Simulation summary

LaScO (space group P4/nmm) | TM | volume 25.0 Å³ per atom
B2NP (space group Pmma) | rev-vdW-DF2 | bulk modulus 94 GPa
HfTiTe₄ (space group P1̄) | HSE06+D3(BJ) | density of states within about 0.4 eV of the Fermi level 0.251 states/eV per atom
Pt₂Ni₂AgRu₃ (space group I4mm), in the Pt₂Ni₂CuRu₃ lattice | r²SCAN | mean distance to the nearest neighbour 2.583 Å | mean distance from the Ag site to its 12 nearest neighbours 2.638 Å
triiron silicide (space group Fm3̄m), uniaxial strain ε = -4.5% along [111] | LDA | calculated band gap 0.00 eV [expt.: unstrained Fe3Si (Fm-3m): band gap 0 eV (metallic, no gap)]
BaMnOsO₆ (space group P312) | PET-OMat-S (machine-learned potential) | volume 15.2 Å³ per atom
K₂CAs₂ (space group C2/m) | LAK | volume 31.5 Å³ per atom
Co4Cu5Ni (space group P2/m), +1.6% uniaxial strain along [100], other dimensions held | EAM (force field) | energy relative to the unstrained cell 2.109 meV/atom | uniaxial stress, positive in tension 3.437 GPa